With MACE-MPA-0 (machine-learned potential), we obtain for SrCaTiSnO6 (space group Pmmm) a lowest optical phonon at the zone centre (negative if imaginary) of -192.3 cm⁻¹.
With MACE-MPA-0+D3(BJ) (machine-learned potential), we obtain for CdZnSn2O6 (space group R3, #146) a lowest optical phonon at the zone centre (negative if imaginary) of 109.4 cm⁻¹.